Within DFT (r2SCAN), interstitial silver in monoclinic Lu1 O9 Sb3 in No. 11 (remark: may include the filling of a band) is found to have a binding energy of one added Ag atom of -2.07 eV.

orthorhombic Ag2 Mn1 O4 Si1 in No. 31 was studied in hybrid DFT (HSE06), where its computed least direct gap equals 1.95 eV and its computed band gap with spin-orbit coupling equals 1.66 eV.

Within DFT (r2SCAN), hexagonal B7 N5 O3 in No. 187 is found to have a volume of 9.5 Å³ per atom.

La3S2F2 in R-3m was studied in DFT (r2SCAN), where its density equals 5.68 g/cm³, its cohesive energy equals 5.81 eV/atom and its states at Fermi level equals 0.631 per eV per atom.

orthorhombic Ba2 Bi1 O6 P1 in No. 36 (element: O, temperature: 1200, vacancies: 2) was studied in PET-MAD corrected by r²SCAN, by classical dynamics (remark: an upper limit), where its log10 of O's tracer diffusion coefficient (or its upper limit) at 1200 K with 2% of its sites empty, in dynamics under a potential corrected by DFT equals -6.22 cm²/s and its log ionic conductivity of O (or its upper limit) at 1200 K with 2% of its sites empty equals -0.44 log₁₀ of S/cm.

Within DFT (r2SCAN), RuPtBi6 in Pmn21 is found to have a net moment of 0.00 μB per atom.

V2Si4O13 in C2 was studied in r²SCAN+U, where its computed least direct gap equals 1.51 eV.

Within the study of doping limits (r²SCAN+rVV10, against HSE06's band edges), rhombohedral As2 Mg2 Sr6 Te5 in No. 166 is found to have a p-type doping limit above the valence-band top of 0.03 eV and a n-type doping limit below the conduction-band bottom of -0.34 eV.